First-principles data

| Formula | Case | Functional | Result |
|---|---|---|---|
| gaseous SnBr2 | name: tin dibromide | ωB97X-D3(BJ) | Sn(center)–Br(ligand) distance 2.489 angstrom; ∠Br–Sn–Br 98 degrees |
| gaseous SnBrI2 | name: bromodiiodotin | ωB97X-D3(BJ) | distance between the tin and bromine atoms 2.468 angstrom; Sn(center)–I(ligand) distance 2.646 angstrom; smallest ∠(Br–Sn–I) 107 degrees; widest Br–Sn–I angle 108 degrees; ∠I–Sn–I 110 degrees |